DFT results

RPBE gives Al at the Σ9 symmetric tilt grain boundary with [1-10] tilt axis and (114) habit plane in fcc Ir (one solute per 1.25 nm² of boundary area) (remark: the same calculation in r2SCAN missed its lab check) a lowest segregation energy, referenced to a substitutional site in bulk Ir (negative values favour segregation) of -0.36 eV.